orthorhombic ZrSnGe₂O₈ (space group #25) / MACE-MPA-0 (machine-learned potential) (remark: doubtful: it includes the strain energy of another functional's geometry) / E_form -1.98 eV/atom
YSc4N5 (space group I4/mmm) / DFT (LDA) (remark: doubtful: it includes the strain energy of another functional's geometry) / E_form -2.24 eV/atom
monoclinic CrMnB₇C (space group #6) / DFT (LDA) (remark: doubtful: it includes the strain energy of another functional's geometry) / E_form -0.17 eV/atom
BaAu2ZrSe4 (space group Imm2) / MACE-MPA-0 (machine-learned potential) / E_form -0.79 eV/atom
HfZrGe2O8 (space group I-4) / DFT-r2SCAN (remark: doubtful: it includes the strain energy of another functional's geometry) / E_form -2.86 eV/atom
trigonal Ge₂VAsS₅ (space group #156) / SevenNet-0 (machine-learned potential) (remark: doubtful: it includes the strain energy of another functional's geometry) / E_form -0.27 eV/atom
MgCoGa4 (space group I4/mcm) / DFT-PBE / E_form -0.14 eV/atom
orthorhombic ordered In₀.₅Al₀.₅N (space group #26) / DFT-PBEsol / E_form -0.70 eV/atom
rhombohedral ordered Al₀.₅In₁.₅O₃ (space group #148) / DFT-PBEsol (remark: doubtful: it includes the strain energy of another functional's geometry) / E_form -1.90 eV/atom
tetragonal Sc₃Y₂N₅ (scandium yttrium nitride) (space group #139) / PW91 / E_form -2.08 eV/atom
monoclinic BaSrTi₂O₆ (barium strontium titanium oxide) (space group #6) / DFT-r2SCAN (remark: doubtful: it includes the strain energy of another functional's geometry) / E_form -3.44 eV/atom
orthorhombic Mg₂CdZn₂Se₅ (magnesium cadmium zinc selenide) (space group #44) / r2SCAN+D3(BJ)-ATM / E_form -1.06 eV/atom